Computed values

Compound & Symmetry & System & Functional & Remark & Result \\
\hline
Ni$_{2}$GeO$_{4}$ & Fd$\bar{3}$m & +3% [110] uniaxial strain & rigid-ion Morse (force field) & - & mean atomic volume 10.3 Å³ per atom \\
Zn$_{2}$Co$_{3}$B$_{2}$ & Cmmm & - & MACE-MPA-0 (machine-learned potential) & - & ΔH$_{f}$ -0.16 eV atom⁻¹ \\
Co2S & Cmcm & +4.5% shear strain between [001] and [100] & rev-vdW-DF2 & - & near-Fermi-level density of states (DOS, window half-width ≈ 0.2 eV) 1.053 states/eV per atom; elastic strain energy 10.45 meV atom⁻¹; shear component of the stress tensor 5.339 GPa \\
Sn$_{4}$CuNi$_{2}$ & R$\bar{3}$m & - & DFT (PBEsol) & - & lowest optical phonon frequency at Γ (imaginary shown as negative) 72.10 1/cm \\
Zn$_{4}$Pd$_{5}$Ta & P4/mmm & - & r2SCAN meta-GGA & - & C$_{33}$ 202.3 GPa; C$_{44}$ 94.37 GPa; Voigt-Reuss-Hill Poisson ratio ν$_{VRH}$ 0.327; polycrystalline longitudinal elastic wave velocity v$_{l}$ 4.803 km s⁻¹; transverse elastic wave velocity in the polycrystal 2.436 km s⁻¹; elastic-constant Debye temperature T$_{D}$ 334.5 K \\
Nb8Re & I4/mmm & at 8 GPa & PBEsol+DMFT & - & maximum long-time d-shell magnetic moment in the paramagnetic phase 0.097 μ_B; highest instantaneous on-site magnetic moment of the d electrons 1.730 μ_B; QP mass enhancement 1.096 \\
TaIrGe & P-42m & - & GAM & - & mean atomic volume 18.5 Å³ per atom \\
SrTa2O6 & P4/mmm & +2% biaxial strain in the (001) plane & DFT (PBEsol) & - & median optical transition energy 5.983 eV; elastic strain energy 14.43 meV atom⁻¹; average in-plane stress (σ$_{xx}$ + σ$_{yy}$)/2 (tensile > 0) 8.451 GPa \\
Cd$_{4}$Hg$_{2}$S$_{3}$Se$_{3}$ & P3m1 & (0001)-plane biaxial strain: -0.8% & HSE06 hybrid DFT & - & mean atomic volume 27.2 Å³ per atom \\
Sn$_{4}$Pd & Ccce & (001)-plane biaxial strain: +1% & PBEsol+DMFT & - & maximum long-time d-shell magnetic moment in the paramagnetic phase 0.000 μ_B; highest instantaneous on-site magnetic moment of the d electrons 0.726 μ_B; QP mass enhancement 1.003 \\
Os2As2TeSe & P-1 & - & DFT (PBEsol) & - & mean atomic volume 18.9 Å³ per atom \\
Co$_{2}$RuMgC & P4/mmm & (001)-plane biaxial strain: -1.5% & DFT (PBEsol) & - & perpendicular strain ε$_{⊥}$ along the (001) normal 0.595 % \\
CClF$_{3}$ & Cmc2$_{1}$ & P = 3 GPa & M06 & - & calculated smallest valence-to-conduction band gap at the same k-point 9.159 eV \\
gurimite (V$_{2}$Ba$_{3}$O$_{8}$) & - & (0001)-plane biaxial strain: -1% & DFT (PBEsol) & - & electron effective mass m* 1.97 mₑ \\
SnZnO$_{3}$ & R32 & - & DFT (PBEsol) & - & electron effective mass m* 0.18 mₑ \\
CdAg$_{2}$GeS$_{3}$Se & Cm & - & PBEsol+D3(BJ) & doubtful & hole effective mass (harmonic mean over directions) 0.187 mₑ \\
Al$_{4}$Ir$_{6}$Rh$_{3}$Ag$_{3}$ & Cm & - & r2SCAN meta-GGA & - & lowest optical phonon frequency at Γ (imaginary shown as negative) 66.43 1/cm \\
BaLaNO & R3m & - & WC & - & calculated electronic band gap 0.90 eV \\
PtNbTa & P4/nmm & - & r2SCAN meta-GGA & - & power reflection coefficient at 589 nm 51.73 %; optical constant n at 589 nm 3.623; optical constant k at λ = 589 nm 2.941; optical constant n at 193 nm 1.457; optical constant k at λ = 193 nm 2.862 \\
Ni3Sn4 & P-3m1 & on the lattice of Ge3Sn4 & r2SCAN meta-GGA & doubtful: the average over energy may be far from the value at the Fermi level itself, and can even change the other way & near-Fermi-level density of states (DOS, window half-width ≈ 0.2 eV) 0.576 states/eV per atom \\
Be$_{2}$SrCs$_{2}$F$_{8}$ & R$\bar{3}$m & - & DFT (PBEsol) & - & ΔH$_{f}$ -3.28 eV atom⁻¹ \\
TaCr$_{3}$Ag$_{2}$S$_{8}$ & R$\bar{3}$m & magnetic ordering: UUD & DFT (PBEsol) & - & largest local magnetic moment (spin contribution) 2.725 μ_B; energy relative to the ferromagnetically initialized state 23.96 meV per Cr atom; near-Fermi-level density of states (DOS, window half-width ≈ 0.4 eV) 0.225 states/eV per atom; spin polarisation in the vicinity of the Fermi level 16.65 % \\
Pt$_{3}$Mo & Pm$\bar{3}$m & (001)-plane biaxial strain: +1.5% & DFT (PBEsol) & - & magnetic moment per atom 0.43 μB/atom \\
ScGa$_{5}$N$_{6}$ & Pmm2 & - & DFT (PBEsol) & - & electron effective mass m* 0.22 mₑ \\
NbTiSe$_{2}$Te$_{2}$ & P3m1 & at the lattice parameters of HfNbSe$_{2}$Te$_{2}$ & DFT-LDA & - & near-Fermi-level density of states (DOS, window half-width ≈ 0.2 eV) 0.659 states/eV per atom \\
C$_{7}$H$_{8}$N$_{4}$Te & P2$_{1}$ & P = 3 GPa & SCAN & - & electron effective mass m* 3.02 mₑ \\
CaLu2ZrO6 & R3 & - & GAM & - & mean atomic volume 14.2 Å³ per atom \\
Sc2CuS & Cmcm & - & DFT (PBEsol) & - & mean atomic volume 17.3 Å³ per atom \\
Ge$_{2}$Bi$_{2}$S$_{5}$ & P$\bar{3}$m1 & (0001)-plane biaxial strain: +1.2% & r²SCAN+rVV10 & - & optical absorption threshold at 10 per micron 1.550 eV; power reflection coefficient at 589 nm 50.26 %; optical constant n at 589 nm 5.181; optical constant k at λ = 589 nm 1.861; optical constant n at 193 nm 0.858; optical constant k at λ = 193 nm 1.705 \\
anti-CdI2-type Ti$_{2}$O & P$\bar{3}$m1 & - & WC & - & mean atomic volume 12.0 Å³ per atom \\
HfCo2Ga & P42/mmc & - & SCAN+rVV10 & - & near-Fermi-level density of states (DOS, window half-width ≈ 0.4 eV) 0.393 states/eV per atom; spin polarisation in the vicinity of the Fermi level 30.75 %; largest local magnetic moment (spin contribution) 0.901 μ_B \\
TiTaO4 & I41/a & at 20 GPa & r2SCAN meta-GGA & - & calculated electronic band gap 0.00 eV \\